{"formula": "Y3FeO6", "sg": "Cmc21", "xc": "HSE06", "computed energy gap [eV]": 4.3}